Calculated properties

## Li₄CrVTe₂O₁₂ in #1
HSE06 results
calculated E_gap: 1.8 eV